First-principles data

Calculations on monoclinic BiCuNpO6 (Cc, No. 9) with r2SCAN+U yield a net magnetic moment μ of 0.00 Bohr magnetons per atom.
With r2SCAN meta-GGA, we obtain for orthorhombic Y6Cu2In (Immm, No. 71) a net magnetic moment μ of 0.05 Bohr magnetons per atom.
With r2SCAN+U+rVV10, we obtain for rhombohedral K2Mn3Br2Cl6 (R-3m, No. 166) a net magnetic moment μ of 0.00 Bohr magnetons per atom.
Calculations on orthorhombic Cr2MnIrN (Pmm2, No. 25) with r2SCAN meta-GGA yield a net magnetic moment μ of 0.00 Bohr magnetons per atom.
With r2SCAN+rVV10, we obtain for rhombohedral MnPt3O8 (R-3m, No. 166) a net magnetic moment μ of 0.00 Bohr magnetons per atom.
Calculations on Mn5Pd6Au (Immm) with r2SCAN meta-GGA yield a net magnetic moment μ of 0.00 Bohr magnetons per atom.
Calculations on tetragonal FeRh5Cu2 (I4/mmm, No. 139) with r2SCAN meta-GGA yield a net magnetic moment μ of 0.00 Bohr magnetons per atom.
With r2SCAN meta-GGA, we obtain for tetragonal W2CrB2 (P4/mbm, No. 127) a net magnetic moment μ of 0.00 Bohr magnetons per atom.
Calculations on monoclinic Y2Rh (C2/m, No. 12) with r2SCAN meta-GGA yield a net magnetic moment μ of 0.11 Bohr magnetons per atom.
Calculations on VWP4 (Cm) with r2SCAN meta-GGA yield a net magnetic moment μ of 0.10 Bohr magnetons per atom.
With r2SCAN meta-GGA, we obtain for orthorhombic Y6Mg9Co2 (Pnnm, No. 58) a net magnetic moment μ of 0.00 Bohr magnetons per atom.
With r2SCAN meta-GGA, we obtain for cubic SrCu3Zr4O12 (Im-3, No. 204) a net magnetic moment μ of 0.00 Bohr magnetons per atom.
Calculations on tetragonal Y2TiNbGe2 (P-4m2, No. 115) with r2SCAN meta-GGA yield a net magnetic moment μ of 0.00 Bohr magnetons per atom.
With r2SCAN+U, we obtain for monoclinic Ba3ZnMo2O9 (C2, No. 5) a net magnetic moment μ of 0.00 Bohr magnetons per atom.
With r2SCAN+rVV10, we obtain for K3Ce2TiSe6 (C2/m) a net magnetic moment μ of 0.25 Bohr magnetons per atom.
Calculations on hexagonal Ce(HSO4)3 (P6_3, No. 173) with r2SCAN+U yield a net magnetic moment μ of 0.05 Bohr magnetons per atom.
Calculations on ZrMnSb2 (P-3m1) with r2SCAN meta-GGA yield a net magnetic moment μ of 1.05 Bohr magnetons per atom.
Calculations on ScZr3In (Cmcm) with r2SCAN meta-GGA yield a net magnetic moment μ of 0.10 Bohr magnetons per atom.
Calculations on L12 La3In (Pm-3m, No. 221) with r2SCAN meta-GGA yield a net magnetic moment μ of 0.23 Bohr magnetons per atom.
With r2SCAN+U+rVV10, we obtain for monoclinic NaAgFeCl5 (C2/c, No. 15) a net magnetic moment μ of 0.00 Bohr magnetons per atom.
Calculations on cubic CaLu2 (Fd-3m, No. 227) with r2SCAN meta-GGA yield a net magnetic moment μ of 0.24 Bohr magnetons per atom.
Calculations on hexagonal Cr4AuGaC2 (P-6m2, No. 187) with r2SCAN meta-GGA yield a net magnetic moment μ of 0.04 Bohr magnetons per atom.
With r2SCAN meta-GGA, we obtain for YOs3O9 (P21/m) a net magnetic moment μ of 0.00 Bohr magnetons per atom.
With r2SCAN meta-GGA, we obtain for Ag4OF2 (C2/m) a net magnetic moment μ of 0.00 Bohr magnetons per atom.
Calculations on orthorhombic LaInAl (Pnma, No. 62) with r2SCAN meta-GGA yield a net magnetic moment μ of 0.15 Bohr magnetons per atom.
With r2SCAN+rVV10, we obtain for BiTiS3 (Pnma) a net magnetic moment μ of 0.20 Bohr magnetons per atom.
With r2SCAN+U, we obtain for orthorhombic MnTeO4 (Cmmm, No. 65) a net magnetic moment μ of 0.00 Bohr magnetons per atom.
With r2SCAN+rVV10, we obtain for MgMnGa4Se8 (P-4) a net magnetic moment μ of 0.00 Bohr magnetons per atom.
With r2SCAN meta-GGA, we obtain for monoclinic CrRu2 (C2/m, No. 12) a net magnetic moment μ of 0.00 Bohr magnetons per atom.
Calculations on trigonal Cs3Mg2PuBr9 (P-3m1, No. 164) with r2SCAN+U yield a net magnetic moment μ of 0.40 Bohr magnetons per atom.
Calculations on rhombohedral Li3Ce3PaSe8 (R-3m, No. 166) with r2SCAN+rVV10 yield a net magnetic moment μ of 0.27 Bohr magnetons per atom.
Calculations on orthorhombic ScZn (Pnma, No. 62) with r2SCAN meta-GGA yield a net magnetic moment μ of 0.06 Bohr magnetons per atom.